First-principles data

Compound, Symmetry, Case, Functional, Remark, Result, lab value
Ti2ZnN, -, "(10-10) film, about 13 Å thick, with Hf for the outermost Ti", HSE, -, calculated band gap 0.00 eV, -
Mg3Pb5S8, Amm2, "Ga substituting for Mg (site 1 of 2), 1 in 6", GGA-PBEsol, doubtful: it relaxed to a cell whose proportions differ from the given one's by over 8%, energy of substitution 2.35 eV, -
BaCu2GaS4, I-42m, "(100) surface, 15.8 Å film", r²SCAN, doubtful: the cell's symmetry or starting geometry may have kept it from a lower structure, density of states N(E) averaged over approximately EF ± 0.2 eV 0.607 states/eV per atom, -
tetragonal WO3, "P4/ncc, #130", "rhodium at the tungsten position, 12.5% Rh", HSE, -, calculated widest DOS gap near the Fermi level EF 0.514 eV; calculated HOMO-LUMO gap 0.514 eV; total magnetization of the cell 2.998 μB; highest spin moment of any atom 1.207 μB, "undoped WO3 (phase not stated): band gap = 2.8 eV (indirect, approximate)"
Ta3W, "P4/mmm, #123", "neutral tantalum monovacancy (next to 4 Ta and 4 W), 32-atom cell, W-rich", HSE, doubtful: it includes the strain energy of another functional's geometry, formation energy 3.89 eV, -
Y5Se5S2, C2/m, "Te substituting for S, 1 in 6", r²SCAN, -, "a 13.30 Å; lattice parameter b 3.955 Å; lattice parameter c 12.04 Å; doped-site bond distance d_avg, averaged over the 4 nearest neighbours 2.991 Å; ΔV/V (per-atom volumes) 1.770 %", -
Ti4C2GeSn(11-20) slab, "P-6m2, #187", 6.2 Å film, vdW-DF, -, density of states N(E) averaged over approximately EF ± 0.2 eV 0.772 states/eV per atom, -
K4Ru2OCl10, "I4/mmm, #139", "tellurium at the chlorine position (1-fold site), 1 in 20", HSE, -, energy of substitution 1.13 eV, -